{"compound": "cubic YbPo", "space_group": "Fm-3m", "system": "hole carriers", "method": "HSE06 + SOC", "thermopower S with 1e+18 carriers/cm³ at room temperature [μV K⁻¹]": 370, "thermopower S with 1e+19 carriers/cm³ at room temperature [μV K⁻¹]": 183, "thermopower S with 1e+20 carriers/cm³ at room temperature [μV K⁻¹]": 56}
{"compound": "tetragonal Ba(OH)Br·2H2O", "space_group": "P4/nmm", "system": "hole carriers", "method": "HSE06 + SOC", "thermopower S with 1e+18 carriers/cm³ at room temperature [μV K⁻¹]": 643, "thermopower S with 1e+19 carriers/cm³ at room temperature [μV K⁻¹]": 446, "thermopower S with 1e+20 carriers/cm³ at room temperature [μV K⁻¹]": 260, "thermopower S with 1e+21 carriers/cm³ at room temperature [μV K⁻¹]": 121}
{"compound": "rhombohedral RbBrO3", "space_group": "R3m", "system": "hole carriers", "method": "HSE06 + SOC", "thermopower S with 1e+18 carriers/cm³ at room temperature [μV K⁻¹]": 587, "thermopower S with 1e+19 carriers/cm³ at room temperature [μV K⁻¹]": 390, "thermopower S with 1e+20 carriers/cm³ at room temperature [μV K⁻¹]": 201, "thermopower S with 1e+21 carriers/cm³ at room temperature [μV K⁻¹]": 67}
{"compound": "triclinic C18H24CdN10O6", "space_group": "P-1", "system": "hole carriers", "method": "r2SCAN + SOC", "remark": "The holes are so heavy that they may hop rather than move in bands, which the calculation assumes", "thermopower S with 1e+21 carriers/cm³ at room temperature [μV K⁻¹]": 79}
{"compound": "monoclinic Ba2ZnAsN", "space_group": "P2_1/m", "system": "hole carriers", "method": "HSE06 + SOC", "thermopower S with 1e+21 carriers/cm³ at room temperature [μV K⁻¹]": 8}
{"compound": "orthorhombic lithium lanthanum germanide LiLaGe2", "space_group": "Pnma", "system": "conduction electrons", "method": "r2SCAN + SOC", "remark": "The undoped crystal's own electrons and holes change the coefficient by 10 μV/K or more up to 10²¹ per cm³ at 300 K, up to 10²¹ at 600 K and up to 10²¹ at 900 K, and the second set's often at heavier doping and lower temperature too. Those values, of which some even have their sign reversed, hang on the overlap, and on giving electrons and holes the same relaxation time. r2SCAN can close a real gap. HSE06 gives these bands no gap", "thermopower S with 1e+20 carriers/cm³ at room temperature [μV K⁻¹]": 4}
{"compound": "rhombohedral LaSc(BO3)2", "space_group": "R-3", "system": "conduction electrons", "method": "HSE06 + SOC", "thermopower S with 1e+18 carriers/cm³ at room temperature [μV K⁻¹]": -655, "thermopower S with 1e+19 carriers/cm³ at room temperature [μV K⁻¹]": -457, "thermopower S with 1e+20 carriers/cm³ at room temperature [μV K⁻¹]": -263, "thermopower S with 1e+21 carriers/cm³ at room temperature [μV K⁻¹]": -99}
{"compound": "half-Heusler TiRhBi", "system": "hole carriers", "method": "HSE06 + SOC", "thermopower S with 1e+18 carriers/cm³ at room temperature [μV K⁻¹]": 576, "thermopower S with 1e+19 carriers/cm³ at room temperature [μV K⁻¹]": 379, "thermopower S with 1e+20 carriers/cm³ at room temperature [μV K⁻¹]": 194, "thermopower S with 1e+21 carriers/cm³ at room temperature [μV K⁻¹]": 66}
{"compound": "hexagonal barium scandium telluride Ba3ScTe5", "space_group": "P6_3/mcm", "system": "hole carriers", "method": "r2SCAN + SOC", "remark": "The undoped crystal's own electrons and holes change the coefficient by 10 μV/K or more up to 10²⁰ per cm³ at 300 K, up to 10²¹ at 600 K and up to 10²¹ at 900 K, and the second set's often at heavier doping and lower temperature too. Those values, of which some even have their sign reversed, hang on the overlap, and on giving electrons and holes the same relaxation time. r2SCAN can close a real gap. HSE06 gives these bands no gap", "thermopower S with 1e+18 carriers/cm³ at room temperature [μV K⁻¹]": -3, "thermopower S with 1e+19 carriers/cm³ at room temperature [μV K⁻¹]": -3, "thermopower S with 1e+20 carriers/cm³ at room temperature [μV K⁻¹]": -3, "thermopower S with 1e+21 carriers/cm³ at room temperature [μV K⁻¹]": 0}
{"compound": "tetragonal Lu2Si2O7", "space_group": "P4_32_12", "system": "conduction electrons", "method": "r2SCAN + SOC", "thermopower S with 1e+21 carriers/cm³ at room temperature [μV K⁻¹]": -24}
{"compound": "orthorhombic Cu2HgGeSe2S2", "space_group": "Fmm2", "system": "hole carriers", "method": "HSE06 + SOC", "thermopower S with 1e+18 carriers/cm³ at room temperature [μV K⁻¹]": 512, "thermopower S with 1e+19 carriers/cm³ at room temperature [μV K⁻¹]": 322, "thermopower S with 1e+20 carriers/cm³ at room temperature [μV K⁻¹]": 167, "thermopower S with 1e+21 carriers/cm³ at room temperature [μV K⁻¹]": 62}
{"compound": "tetragonal intermetallic HfGa2", "space_group": "I4_1/amd", "system": "conduction electrons", "method": "r2SCAN + SOC", "remark": "The undoped crystal's own electrons and holes change the coefficient by 10 μV/K or more up to 10²¹ per cm³ at 300 K, up to 10²¹ at 600 K and up to 10²¹ at 900 K, and the second set's often at heavier doping and lower temperature too. Those values, of which some even have their sign reversed, hang on the overlap, and on giving electrons and holes the same relaxation time. HSE06 gives these bands no gap", "thermopower S with 1e+18 carriers/cm³ at room temperature [μV K⁻¹]": 4, "thermopower S with 1e+19 carriers/cm³ at room temperature [μV K⁻¹]": 4, "thermopower S with 1e+20 carriers/cm³ at room temperature [μV K⁻¹]": 3, "thermopower S with 1e+21 carriers/cm³ at room temperature [μV K⁻¹]": 2}
{"compound": "triclinic Tl3SbS4", "space_group": "P-1", "system": "hole carriers", "method": "HSE06 + SOC", "thermopower S with 1e+21 carriers/cm³ at room temperature [μV K⁻¹]": 47}
{"compound": "alpha-KB3H8", "system": "hole carriers", "method": "HSE06 + SOC", "thermopower S with 1e+18 carriers/cm³ at room temperature [μV K⁻¹]": 744, "thermopower S with 1e+19 carriers/cm³ at room temperature [μV K⁻¹]": 546, "thermopower S with 1e+20 carriers/cm³ at room temperature [μV K⁻¹]": 352, "thermopower S with 1e+21 carriers/cm³ at room temperature [μV K⁻¹]": 176}
{"compound": "trigonal ordered Mg0.2Zn0.8S", "space_group": "P3m1", "system": "hole carriers", "method": "r2SCAN + SOC", "thermopower S with 1e+18 carriers/cm³ at room temperature [μV K⁻¹]": 524, "thermopower S with 1e+19 carriers/cm³ at room temperature [μV K⁻¹]": 329, "thermopower S with 1e+20 carriers/cm³ at room temperature [μV K⁻¹]": 148, "thermopower S with 1e+21 carriers/cm³ at room temperature [μV K⁻¹]": 54}
{"compound": "Ca5Al2Sb6", "space_group": "Pbam", "system": "holes", "method": "HSE06 + SOC", "thermopower S with 1e+21 carriers/cm³ at room temperature [μV K⁻¹]": 8}
{"compound": "shimazakiite-4O (Ca2B2O5)", "system": "hole carriers", "method": "r2SCAN + SOC", "remark": "The holes are so heavy that they may hop rather than move in bands, which the calculation assumes", "thermopower S with 1e+18 carriers/cm³ at room temperature [μV K⁻¹]": 728, "thermopower S with 1e+19 carriers/cm³ at room temperature [μV K⁻¹]": 530, "thermopower S with 1e+20 carriers/cm³ at room temperature [μV K⁻¹]": 331, "thermopower S with 1e+21 carriers/cm³ at room temperature [μV K⁻¹]": 132}
{"compound": "tetragonal AlPSe4", "space_group": "P-42c", "system": "conduction electrons", "method": "HSE06 + SOC", "thermopower S with 1e+18 carriers/cm³ at room temperature [μV K⁻¹]": -466, "thermopower S with 1e+19 carriers/cm³ at room temperature [μV K⁻¹]": -272, "thermopower S with 1e+20 carriers/cm³ at room temperature [μV K⁻¹]": -105, "thermopower S with 1e+21 carriers/cm³ at room temperature [μV K⁻¹]": -22}
{"compound": "monoclinic barium bismuth oxide Ba4Bi2O", "space_group": "P2_1/m", "system": "conduction electrons", "method": "r2SCAN + SOC", "remark": "The undoped crystal's own electrons and holes change the coefficient by 10 μV/K or more up to 10¹⁹ per cm³ at 900 K, and the second set's often at heavier doping and lower temperature too. Those values hang on the gap, and on giving electrons and holes the same relaxation time. r2SCAN usually makes a gap too narrow. HSE06 gives these bands a gap of 0.61 eV", "thermopower S with 1e+21 carriers/cm³ at room temperature [μV K⁻¹]": -18}
{"compound": "tetragonal lead palladium fluoride PbPdF4", "space_group": "I4/mcm", "system": "hole carriers", "method": "HSE06 + SOC", "thermopower S with 1e+21 carriers/cm³ at room temperature [μV K⁻¹]": 27}
{"compound": "monoclinic lutetium titanium oxide Lu2Ti2O7", "space_group": "C2/m", "system": "hole carriers", "method": "HSE06 + SOC", "thermopower S with 1e+18 carriers/cm³ at room temperature [μV K⁻¹]": 653, "thermopower S with 1e+19 carriers/cm³ at room temperature [μV K⁻¹]": 455, "thermopower S with 1e+20 carriers/cm³ at room temperature [μV K⁻¹]": 267, "thermopower S with 1e+21 carriers/cm³ at room temperature [μV K⁻¹]": 118}
{"compound": "rhombohedral ZnGeAsP", "space_group": "R3m", "system": "conduction electrons", "method": "HSE06 + SOC", "thermopower S with 1e+18 carriers/cm³ at room temperature [μV K⁻¹]": -68, "thermopower S with 1e+19 carriers/cm³ at room temperature [μV K⁻¹]": -71, "thermopower S with 1e+20 carriers/cm³ at room temperature [μV K⁻¹]": -70}
{"compound": "trigonal ordered ZnSe0.2S0.8", "space_group": "P3m1", "system": "conduction electrons", "method": "HSE06 + SOC", "thermopower S with 1e+18 carriers/cm³ at room temperature [μV K⁻¹]": -283, "thermopower S with 1e+19 carriers/cm³ at room temperature [μV K⁻¹]": -111, "thermopower S with 1e+20 carriers/cm³ at room temperature [μV K⁻¹]": -31}
{"compound": "covellite CuS", "space_group": "P63/mmc", "system": "holes", "method": "HSE06 + SOC", "thermopower S with 1e+21 carriers/cm³ at room temperature [μV K⁻¹]": 2}
{"compound": "tetragonal rubidium copper oxide RbCuO", "space_group": "I4/mmm", "system": "hole carriers", "method": "HSE06 + SOC", "remark": "The holes are so heavy that they may hop rather than move in bands, which the calculation assumes", "thermopower S with 1e+18 carriers/cm³ at room temperature [μV K⁻¹]": 750, "thermopower S with 1e+19 carriers/cm³ at room temperature [μV K⁻¹]": 552, "thermopower S with 1e+20 carriers/cm³ at room temperature [μV K⁻¹]": 353, "thermopower S with 1e+21 carriers/cm³ at room temperature [μV K⁻¹]": 148}
{"compound": "Bi10O12(SeO4)3", "space_group": "C2", "system": "electrons", "method": "r2SCAN + SOC", "thermopower S with 1e+21 carriers/cm³ at room temperature [μV K⁻¹]": -16}
{"compound": "Lu2Zr2O7", "space_group": "C2/m", "system": "holes", "method": "HSE06 + SOC", "thermopower S with 1e+18 carriers/cm³ at room temperature [μV K⁻¹]": 682, "thermopower S with 1e+19 carriers/cm³ at room temperature [μV K⁻¹]": 485, "thermopower S with 1e+20 carriers/cm³ at room temperature [μV K⁻¹]": 295, "thermopower S with 1e+21 carriers/cm³ at room temperature [μV K⁻¹]": 139}
{"compound": "monoclinic ordered SnTe0.2S0.8", "space_group": "C2/m", "system": "conduction electrons", "method": "r2SCAN + SOC", "remark": "The undoped crystal's own electrons and holes change the coefficient by 10 μV/K or more up to 10¹⁹ per cm³ at 300 K, up to 10²⁰ at 600 K and up to 10²⁰ at 900 K, and the second set's often at heavier doping and lower temperature too. Those values, of which some even have their sign reversed, hang on the gap, and on giving electrons and holes the same relaxation time. r2SCAN can close a real gap. HSE06 gives these bands no gap", "thermopower S with 1e+21 carriers/cm³ at room temperature [μV K⁻¹]": -37}
{"compound": "33R-SiC", "system": "conduction electrons", "method": "HSE06 + SOC", "thermopower S with 1e+18 carriers/cm³ at room temperature [μV K⁻¹]": -508, "thermopower S with 1e+19 carriers/cm³ at room temperature [μV K⁻¹]": -312, "thermopower S with 1e+20 carriers/cm³ at room temperature [μV K⁻¹]": -135, "thermopower S with 1e+21 carriers/cm³ at room temperature [μV K⁻¹]": -36}
{"compound": "BaHfOS2", "space_group": "P4/mmm", "system": "holes", "method": "HSE06 + SOC", "thermopower S with 1e+19 carriers/cm³ at room temperature [μV K⁻¹]": 291, "thermopower S with 1e+20 carriers/cm³ at room temperature [μV K⁻¹]": 146}
{"compound": "rhombohedral Bi2TeI", "space_group": "R-3m", "system": "hole carriers", "method": "r2SCAN + SOC", "remark": "The undoped crystal's own electrons and holes change the coefficient by 10 μV/K or more up to 10²⁰ per cm³ at 300 K, up to 10²⁰ at 600 K and up to 10²¹ at 900 K, and the second set's often at heavier doping and lower temperature too. Those values, of which some even have their sign reversed, hang on the overlap, and on giving electrons and holes the same relaxation time. r2SCAN can close a real gap. HSE06 gives these bands no gap", "thermopower S with 1e+19 carriers/cm³ at room temperature [μV K⁻¹]": 0}
{"compound": "orthorhombic cesium magnesium hydride Cs4Mg3H10", "space_group": "Cmce", "system": "conduction electrons", "method": "r2SCAN + SOC", "thermopower S with 1e+21 carriers/cm³ at room temperature [μV K⁻¹]": -44}